DFT results

With r2SCAN+rVV10 with PBEsol's Born charges and ε∞, we obtain for RP Sr4Ti3O10 ((001) film biaxially strained by +0.5%, I4/mmm structure, indexed on the parent RP cell with a ≤ b, single domain, clamped at constant strain, 0 K) (remark: this method missed its lab check; functionals disagree on whether it's polar) a middle eigenvalue of ε_static of 1580 and a highest principal value of the static permittivity tensor of 1580.